{"formula": "β-ZrF4(100) with one added ZrF4 unit", "case": "reaction Zr(CH3)3* + F* + CH4(g) → Zr(CH3)4* + HF(g) at the added Zr atom (originally bonded to 6 F), 1.54 nm² cell", "xc": "rev-vdW-DF2//r2SCAN+rVV10", "remark": "not checked against measurements", "reaction energy of the ligand's uptake [eV]": 2.77}